When Si (phase not stated) is measured, the electron mass is 0.19 m_e (light electrons (smaller of two masses)).
Q: What does HSE06 give for Si (space group C2/m, no. 12)?
A: The mean electron effective mass is 0.30 m_e.

Q: What does PBEsol give for Pt₂Co₆SiGe₃ (space group P3m1, no. 156)?
A: The net magnetic moment is 0.16 μB/atom.

Task: estimate the M06-2X result for PtSn₂S₆ (space group P3̄m1, no. 164).
Answer: calculated smallest direct gap 4.453 eV

Q: What does HSE06 give for BaZnCd6 (space group P4/mmm)?
A: The calculated band gap is 0.00 eV.

Q: What does r2SCAN give for GeO₂ (space group C2/m, no. 12) (uniaxially strained by +1% along [001]) (remark: doubtful)?
A: The hole mass (harmonic mean over directions) is 3.840 m_e.

Q: What does r2SCAN+rVV10 give for C₈H₅NiS₅ (space group P2₁, no. 4)?
A: The largest spin moment on one atom is 0.449 μB.

Task: estimate the MACE-MPA-0 (machine-learned potential) result for BiSn₂Ag₁₂P (space group I4/mmm, no. 139) (remark: without LO-TO splitting).
Answer: highest zone-center phonon frequency 125 cm-1

Task: estimate the rVV10 result for Cu₂GeSSe₂ (space group Cmc2₁, no. 36) (remark: doubtful: the gap is so narrow that the bands may be crossed or inverted).
Answer: calculated band gap 0.11 eV

Task: estimate the HSE06 result for CoZnC₄N₄Se₄ (space group I4̄, no. 82) (remark: doubtful: it includes the strain energy of another functional's geometry).
Answer: formation energy 0.12 eV/atom

Q: What does r2SCAN give for Al₇Sb₅As₂ (space group R3m, no. 160)?
A: The volume is 27.6 Å³/atom.

Task: estimate the PET-MAD-S 1.6 (machine-learned potential) result for NiAl2 (space group C2/m).
Answer: volume 13.3 Å³/atom

Task: estimate the PET-OMat-S (machine-learned potential) result for Nb₂Ta₂SiC₂ (space group R3m, no. 160).
Answer: formation energy -0.44 eV/atom

Task: estimate the r2SCAN result for NiCo₅ (space group Cmmm, no. 65) (uniaxially strained by +1.6% along [100]).
Answer: lattice constant a 3.567 Å, lattice constant b 10.31 Å, lattice constant c 3.519 Å, density 9.064 g/cm³, mean distance to the nearest neighbour 2.457 Å and shortest distance from Co to its first shell of neighbours 2.456 Å

Task: estimate the sX-LDA result for Ta₃Hf (space group Fm3̄m, no. 225).
Answer: density of states within about 0.2 eV of the Fermi level 1.350 states/eV per atom and mean Fermi velocity 5.550 10⁵ m/s

Q: What does r2SCAN+rVV10 give for TiSn4C5 (space group P3m1)?
A: The mean electron effective mass is 0.71 m_e.

Q: What does PBEsol give for TiW₂ZrC₄ (space group C2/m, no. 12) (+2.4% equibiaxial strain in (001), other strain components zero)?
A: The density of states within about 0.2 eV of the Fermi level is 0.344 states/eV per atom, the energy relative to the unstrained cell is 27.74 meV/atom and the mean in-plane stress, positive in tension is 16.34 GPa.